Simulation summary

compound, case, functional, remark, quadrupole coupling C_Q of ¹⁷O [MHz], field-gradient asymmetry η
amorphous In-Ga-Zn-O (In:Ga:Zn = 4:1:1), "O atom (bonded to 2 In and 1 Zn; to 3 In and 1 Zn without the defect; 3.34 Å from the defect) at an O vacancy (charge 0; the missing O was bonded to 3 In and 1 Zn; nearest metals In at 1.9 Å, In at 2.0 Å, In at 2.4 Å, Zn at 2.7 Å and Ga at 3.6 Å)", r2SCAN, such values missed their lab check; a learned potential made the glass; it may ionize in a larger cell, 5.85, 0.16